| Compound | Case | Theory | Remark | Spin density integrated over the atom's Voronoi cell [electrons] |
|---|---|---|---|---|
| ferroelectric orthorhombic HfO₂ | Si–O complex (Si_Hf–Oᵢ), charge +1, spin 1/2, about C1 symmetry, nucleus: Hf with 7 O at 2.02 to 2.26 Å, 3.11 Å from the atom with the most spin | r2SCAN on HSE06 geometries | the electron may be partly the host's own | 0.009 |